First-principles data

We ran DFT (r2SCAN) on PtSn2S6 (No. 162) (carriers: electrons, per-atom: 0.05) and found that its r2SCAN superconducting transition temperature at a doping of 0.05 electrons per atom is 9.6 K, its anisotropic Tc at a doping of 0.05 electrons per atom (r2SCAN) is 10.6 K, its r2SCAN electron-phonon coupling constant λ at a doping of 0.05 electrons per atom is 0.79 and its α²F-weighted log-average phonon energy from r2SCAN with 0.05 excess electrons per atom is 18.7 meV.

When HfSnS4 (No. 164) (carriers: electrons, per-atom: 0.05) is calculated with DFT (r2SCAN), the r2SCAN superconducting transition temperature at a doping of 0.05 electrons per atom is 0.0 K, the anisotropic Tc at a doping of 0.05 electrons per atom (r2SCAN) is 0.1 K, the r2SCAN electron-phonon coupling constant λ at a doping of 0.05 electrons per atom is 0.29 and the α²F-weighted log-average phonon energy from r2SCAN with 0.05 excess electrons per atom is 20.6 meV.

We ran DFT (r2SCAN) on NdDyBiO4Br (No. 99) (carriers: electrons, per-atom: 0.05) and found that its r2SCAN superconducting transition temperature at a doping of 0.05 electrons per atom is 3.1 K, its anisotropic Tc at a doping of 0.05 electrons per atom (r2SCAN) is 3.1 K, its r2SCAN electron-phonon coupling constant λ at a doping of 0.05 electrons per atom is 0.62 and its α²F-weighted log-average phonon energy from r2SCAN with 0.05 excess electrons per atom is 13.4 meV.